DFT results

HSE06 predicts that a vacancy–P defect pair (V_{Si}–P_{Si}) in α-quartz SiO2 (space group P3221, No. 154) (net spin 0 μB at charge -1 and 1 μB at charge -2) (remark: a lower electronic state was found; one charge is never the lowest (negative U); from an extrapolated curve; such values missed their lab check) has a relaxation energy in charge state -2, from the equilibrium geometry of charge state -1 of 4.18 eV.